Simulation summary

Within DFT-HSE06, Sc$_5$Ga$_4$ in C2/m is found to have a volume of 19.8 Å³/atom.
Within DFT-PBEsol, TiNb$_3$Co$_8$Al$_4$ in Pm$\bar{3}$m is found to have a volume of 12.6 Å³/atom.
C$_{16}$H$_8$N$_2$ in P$\bar{1}$ (at a pressure of 1 GPa) was studied in HSE06+D3(BJ), where its computed smallest direct gap equals 2.077 eV.
WMo$_2$S$_3$Se$_3$ in Cm was studied in HSE06+D3(BJ), where its computed band gap equals 1.19 eV.
Within SCAN, Al$_4$CO$_4$ (aluminium tetraoxycarbide) in Cmc2$_1$ (under uniaxial strain of +1% in the [100] direction) is found to have an onset of strong absorption (10 per μm) of 5.623 eV, a reflectance at 589 nm of 8.427 %, a refractive index at 589 nm of 1.818, an extinction coefficient at 589 nm of 0.000, a refractive index at 193 nm of 2.268 and an extinction coefficient at 193 nm of 0.407. Measurements on unstrained Al4CO4 (orthorhombic) find a refractive index of 2.01 (at 589 nm, greatest principal value).
Within DFT-r2SCAN, NbCoGa in P$\bar{6}$2m (remark: doubtful: it includes the strain energy of another functional's geometry) is found to have a formation energy of -0.28 eV/atom.
PbGe$_4$SiN$_8$ in I$\bar{4}$ (under uniaxial strain of -1.6% in the [001] direction) was studied in DFT-PBEsol, where its computed band gap equals 1.15 eV.
Fe$_2$Pt$_3$Pd$_7$ in C2/m was studied in DFT-r2SCAN, where its formation energy equals -0.16 eV/atom.
CsRbCa$_2$P$_2$ in P4mm was studied in DFT-r2SCAN, where its volume equals 34.1 Å³/atom.
Within PET-OMat-S+D3(BJ) (machine-learned potential), BiTe$_2$Cl$_4$ in P$\bar{1}$ is found to have a lowest optical phonon at the zone centre (negative if imaginary) of 20.20 cm⁻¹.
Within DFT-PBEsol, Lu4Te3S4 in C2/m is found to have a formation energy of -1.64 eV/atom.
Within DFT-HSE06, RhPt$_5$Ag$_4$ in P4/mmm is found to have a volume of 15.9 Å³/atom.